Calculated properties

Formula  Symmetry  Case  Functional  Remark  Result  measured
WMoB4  R3m  N substituting for B (site 2 of 4), 1 in 16  DFT-LDA  -  energy of substitution 1.71 eV  -
Ge2 N4 Si1  R3m  Ge-site Sb (Sb_Ge) (4-fold site), 1 in every 8 substituted  GGA-PBEsol  doubtful  average distance from the impurity site to the 4 nearest atoms 1.997 Å; relative change in volume per atom 3.647 %  -
rock-salt AlN  -  -  DFT-LDA  -  longitudinal sound speed in the polycrystalline material 11.80 km s⁻¹; aggregate shear-wave velocity VS 7.565 km s⁻¹; Debye temperature (elastic) 1236 K  AlN (P63mc): longitudinal speed of sound 10.45 km/s (ceramic, sintered, 4-6 um grains, 1-2% voids); AlN (wurtzite, P63mc): transverse speed of sound 6333 m/s, Debye temperature 1150 K
Mn1 S2 Zn1  P3m1  Mn-site Ag (Ag_Mn), 1 in every 9 substituted  PBEsol0  not the ground state  calculated widest band gap in the vicinity of the Fermi level 1.836 eV; net spin magnetic moment per cell 39 μ_B; highest spin magnetic moment among all atomic sites 4.433 μ_B  -
TiMoN  P3m1  neutral Ti-on-Mo antisite, 27-atom cell  GGA-PBE  -  DOS near EF (about ±0.4 eV) 0.469 states/eV per atom  -
TiVO3  R3c  Sn substituting for Ti, 1 in 8  GGA-PBE  -  net spin magnetic moment per cell 0.000 μ_B; highest spin magnetic moment among all atomic sites 1.890 μ_B  -
Ca1 O6 Pb1 Ta2  I-42m  O-site N (N_O) (2-fold site), 8.33% N doping  GGA-PBE  -  DOS near EF (about ±0.4 eV) 0.303 states/eV per atom  -
B1 C1 Re4 Si2 Y2  C2/m  -  RPBE  doubtful: the cell and its end members may not have kept one structure  enthalpy of mixing ΔH_mix from the Cmcm end members YRe2SiC and YRe2SiB -13.17 meV/atom  -
PdSe  P63/mmc  (11-20) surface, 5.7 Å film  BLYP  -  DOS near EF (about ±0.4 eV) 0.598 states/eV per atom  -
Gd1 In1 O6 Sc2  P-3m1  -  GGA-PBE  doubtful: the cell and its end members may not have kept one structure  enthalpy of mixing ΔH_mix from the P-3m1 end members GdScO3 and ScInO3 13.36 meV/atom  -
Cd1 Te2 Zn1  R3m  -  GGA-PBE  -  lattice constant a 4.518 Å; cell length c 22.25 Å  -
Ba4 O12 Pb1 Sn1 Zr2  I4/mmm  -  vdW-DF-C09  doubtful  directionally averaged hole effective mass (harmonic mean) 1.391 m₀  -